First-principles data

Within PBE, Ti$_2$HfSnS$_8$ (C222, orthorhombic) is found to have a theoretical density of 3.786 g cm⁻³, a mean distance to the closest neighbouring atom of 2.420 Å, a cell length a of 7.054 Å, a b lattice parameter of 11.52 Å, a cell parameter along the c axis of 7.012 Å and an average distance between Sn and its 6 nearest neighbours of 2.540 Å.

A (100) slab of monoclinic InGaO$_3$ (slab thickness = 19.1 Å) was studied in PBE+D3(BJ), where its valence band maximum below the vacuum level equals 6.71 eV.

wurtzite AlSb (P63mc) was studied in PET-OMAD-S (machine-learned potential), where its E$_{form}$ equals -0.11 eV/atom. Experiment gives AlSb (F-43m) a formation enthalpy of -50.2 kJ/mol.

The (110) surface of Fe4Co (I4/m) (4.5 Å film) was studied in PBE, where its DOS within ~0.2 eV of E$_F$ equals 1.169 states/eV per atom, its spin polarization P close to the Fermi level equals -64.55 % and its highest spin magnetic moment among all atomic sites equals 2.904 μ_B.